Na4AgPu3S8 (R-3m) | r2SCAN | calculated whole band gap of the insulating spin: 1.87 eV